Computed values

Q: What does DFT (PBEsol) give for polar Pca2₁ HfO2 with cation-site fractions of 3.12% Y and 3.12% P (stress-free, one SQS (Hf30YPO64), homogeneous switching, polar layers become spacers and spacers become polar) (remark: not checked against measurements)?
A: The end-point energy difference of the switching path (final minus initial) at fixed dopant arrangement is 3.9 meV per formula unit and the spontaneous polarisation along c, taken as half the switched charge is 44.5 μC/cm².

Task: estimate the DFT (r2SCAN) result for polar orthorhombic (Pca21) Hf0.5Zr0.5O2 with Sc on 12.5% of the cation sites and Mo on 6.25% of the cation sites (stress-free, one quasi-random Hf13Zr13Sc4Mo2O64 cell, uniform polarization reversal with the polar and spacer layers swapping roles) (remark: not checked against measurements).
Answer: end-point energy difference of the switching path (final minus initial) at fixed dopant arrangement -1.8 meV per formula unit and spontaneous polarisation along c, taken as half the switched charge 45.2 μC/cm²

Q: What does DFT (r2SCAN) give for polar orthorhombic (Pca21) ZrO2 with Sn on 6.25% of the cation sites ((001) film at +2% biaxial strain, one quasi-random Zr30Sn2O64 cell, uniform polarization reversal through the tetragonal structure) (remark: not checked against measurements; the tetragonal structure is no minimum here, so the path may pass by others)?
A: The end-point energy difference of the switching path (final minus initial) at fixed dopant arrangement is 2.4 meV per formula unit and the spontaneous polarisation along c, taken as half the switched charge is 37.7 μC/cm².

Q: What does DFT (r2SCAN) give for polar orthorhombic (Pca21) HfO2 with Y on 6.25% of the cation sites and compensating vacancies on 1.56% of the O sites ((111) film at +2% biaxial strain, one quasi-random Hf30Y2O63 cell, uniform polarization reversal with the polar and spacer layers swapping roles) (remark: not checked against measurements)?
A: The end-point energy difference of the switching path (final minus initial) at fixed dopant arrangement is 8.0 meV per formula unit and the spontaneous polarisation along c, taken as half the switched charge is 40.3 μC/cm².

Task: estimate the DFT (r2SCAN) result for polar Pca2₁ ZrO2 with cation-site fractions of 6.25% Sr and 6.25% W (stress-free, single Zr28Sr2W2O64 special quasirandom structure, collective polarization reversal through the nonpolar tetragonal intermediate) (remark: not checked against measurements).
Answer: end-point energy difference of the switching path (final minus initial) at fixed dopant arrangement -13.6 meV per formula unit and spontaneous polarisation along c, taken as half the switched charge 44.4 μC/cm²